DFT results

## zirconium titanium silicide ZrTiSi (space group P4/nmm)
DFT-PBEsol results
density of states within about 0.4 eV of the Fermi level: 0.831 states/eV per atom

## rutile iridium dioxide
HISS results
density of states within about 0.4 eV of the Fermi level: 0.386 states/eV per atom

## La-Rh compound La2Rh (space group Pnnm)
BLYP results
density of states within about 0.4 eV of the Fermi level: 1.116 states/eV per atom

## Hf-Ga-Al compound HfGaAl2 (space group Fmmm)
HISS results
density of states within about 0.4 eV of the Fermi level: 0.226 states/eV per atom

## Y5P (space group C2/m)
DFT-PBEsol results
density of states within about 0.4 eV of the Fermi level: 1.243 states/eV per atom
highest zone-centre vibration of the computed cell: 343.7 cm⁻¹

## V8NiPd2Pt (space group C2/m)
HSE03 results
density of states within about 0.4 eV of the Fermi level: 0.818 states/eV per atom

## VMoN2 (space group P312)
optB88-vdW results
density of states within about 0.4 eV of the Fermi level: 0.492 states/eV per atom

## K2In2PbSn (space group P4mm)
DFT (r2SCAN) results
remark: doubtful
density of states within about 0.4 eV of the Fermi level: 0.225 states/eV per atom

## Hf2Ti3VIn2C2 (space group Fmmm)
r2SCAN+SOC results
density of states within about 0.4 eV of the Fermi level: 0.728 states/eV per atom

## vanadium tungsten germanide VWGe4 (space group C2/m)
DFT-PBEsol results
density of states within about 0.4 eV of the Fermi level: 0.363 states/eV per atom
highest zone-centre vibration of the computed cell: 279.9 cm⁻¹

## Ta4SiC (space group P2/m)
DFT (LDA) results
density of states within about 0.4 eV of the Fermi level: 0.441 states/eV per atom

## titanium molybdenum nitride Ti5MoN6 (space group P-62m)
optB88-vdW results
density of states within about 0.4 eV of the Fermi level: 0.567 states/eV per atom
spin polarisation near the Fermi level: 0.86 %
largest spin moment on one atom: 0.509 μB

## vanadium zirconium titanium nitride VZr3Ti2N6 (space group P-3m1)
vdW-DF-cx results
density of states within about 0.4 eV of the Fermi level: 0.487 states/eV per atom

## SrNiIn3 (space group Fmm2)
HSEsol results
remark: doubtful
density of states within about 0.4 eV of the Fermi level: 0.394 states/eV per atom

## Nb-V-Ni compound NbV3Ni8 (space group Immm), (001) in-plane biaxial strain of +1%, no out-of-plane cell relaxation
DFT (LDA) results
density of states within about 0.4 eV of the Fermi level: 0.801 states/eV per atom

## Ti5S2Se6Te2 (space group P3m1)
optB88-vdW results
density of states within about 0.4 eV of the Fermi level: 0.467 states/eV per atom

## Ba-Mg-Zn-Al compound Ba2MgZnAl (space group Cm)
DFT (LDA) results
density of states within about 0.4 eV of the Fermi level: 0.767 states/eV per atom

## ZrTiV10 (space group C2/m)
DFT-PBEsol results
density of states within about 0.4 eV of the Fermi level: 1.628 states/eV per atom

## ordered Co3Si0.5Ge0.5 (space group Fm-3m)
DFT (r2SCAN) results
density of states within about 0.4 eV of the Fermi level: 0.785 states/eV per atom
spin polarisation near the Fermi level: -49.27 %
highest zone-centre vibration of the computed cell: 322.0 cm⁻¹
largest spin moment on one atom: 1.652 μB

## Co-Al compound CoAl2 (space group Fm-3m)
revTPSS results
density of states within about 0.4 eV of the Fermi level: 0.596 states/eV per atom

## barium platinum phosphide Ba4PtP (space group P2/m)
DFT (r2SCAN) results
density of states within about 0.4 eV of the Fermi level: 0.652 states/eV per atom

## SnAs3 (space group Pmm2)
BEEF-vdW results
density of states within about 0.4 eV of the Fermi level: 0.394 states/eV per atom

## Ir-Pd-Pt compound Ir8PdPt (space group P4/m)
DFT (LDA) results
density of states within about 0.4 eV of the Fermi level: 1.038 states/eV per atom

## Mn-Ni compound MnNi (space group Pmmn)
hybrid DFT (HSE06) results
density of states within about 0.4 eV of the Fermi level: 0.908 states/eV per atom
highest zone-centre vibration of the computed cell: 333.2 cm⁻¹

## Sn3Si11 (space group R3m), on the lattice of Ge3Si11
WC results
density of states within about 0.4 eV of the Fermi level: 0.107 states/eV per atom

## Al-Cu compound AlCu3 (space group R-3m)
DFT-PBEsol results
density of states within about 0.4 eV of the Fermi level: 0.304 states/eV per atom
highest zone-centre vibration of the computed cell: 308.0 cm⁻¹

## indium palladium bismuth antimonide In4Pd4BiSb3 (space group P-43m)
DFT (r2SCAN) results
density of states within about 0.4 eV of the Fermi level: 0.392 states/eV per atom

## La-Ag-In compound LaAg2In (space group Fm-3m)
hybrid DFT (HSE06) results
density of states within about 0.4 eV of the Fermi level: 0.359 states/eV per atom

## Rh-Ni-Al compound Rh2NiAl3 (space group P4/mmm)
TPSS results
density of states within about 0.4 eV of the Fermi level: 0.387 states/eV per atom

## Sc2Pt2Ni2ZnIn (space group P-4m2)
optPBE-vdW results
density of states within about 0.4 eV of the Fermi level: 0.614 states/eV per atom

## nickel palladium oxide Ni3PdO4 (space group Fmmm)
DFT (LDA) results
density of states within about 0.4 eV of the Fermi level: 0.499 states/eV per atom

## InGa2N2Sb (space group Imm2)
BEEF-vdW results
density of states within about 0.4 eV of the Fermi level: 0.215 states/eV per atom